Calculated properties

optB88-vdW//rev-vdW-DF2 run on dissociation of adsorbed Mo(CH₃NCH₂) into adsorbed Mo and adsorbed CH₃NCH₂ on Si-terminated Mo₃Si(110) precovered with 17.7 Si atoms/nm², 1.35 nm² cell (remark: the same calculation in rev-vdW-DF2 missed its lab check on clean surfaces' barriers; the surface itself rearranges; an adsorbed state may be short-lived; the barrier may be too high, as the path starts above the reactants' lowest state; the search may have missed a lower arrangement of the layer; only an estimate, as no saddle converged) finished: reverse reaction barrier with respect to separately adsorbed products = 1.48 eV
HSE06 run on monoclinic HfO2 in P21/c, C on O's site next to W on Hf's site, charge +1, spin 1/2, on the O site with 4 Hf at a mean 2.20 Å, about C1 symmetry, nucleus: O with 3 Hf at 2.03 to 2.14 Å, 2.9 Å from the atom with the most spin (remark: this charge is never the stable one) finished: isotropic hyperfine parameter a for ¹⁷O = -7.08 MHz, anisotropic ¹⁷O hyperfine coupling constant b (A∥ = a + 2b) = -3.52 MHz, e²qQ/h for ¹⁷O = -0.63 MHz, nuclear quadrupole coupling asymmetry η = 0.24, spin-up minus spin-down electron count in the atom's Voronoi cell = 0.024 electrons, site-projected net spin of s character (PAW sphere) = 0.001 electrons